| Compound | Symmetry | Case | Method | Incompressibility [GPa] |
|---|---|---|---|---|
| BaAlInPo4 | P4222 | - | PET-MAD-S 1.6 (machine-learned potential) | 22 |
| NbRuSi | Pnma | - | PET-OMat-S (machine-learned potential) | 218 |
| C6H8I4Hg2N2 | P-1 | - | PET-MAD-S 1.6+D3(BJ) (machine-learned potential) | 10 |
| La4ScGa3O12 | P-1 | - | r2SCAN | 175 |
| ordered ZnS0.75Se0.25 | P-4m2 | - | Stillinger-Weber (force field) | 82 |
| Ba2In | P-62m | - | PET-OMAD-S (machine-learned potential) | 17 |
| Zr2CrTi2Mn | Cmcm | - | r2SCAN | 140 |
| BaPb2Te3 | P-3m1 | - | HSE06 | 38 |
| V2TaC2 | C2/c | - | PET-OMat-S (machine-learned potential) | 233 |
| CoB | Pnma | - | r2SCAN | 326 |
| RuGe | P6/mmm | - | PET-OMat-S (machine-learned potential) | 168 |
| Gd4SnPTe2 | Imma | C2/m atomic arrangement with 62% mixed pairs | PET-OMat-S (machine-learned potential) | 56 |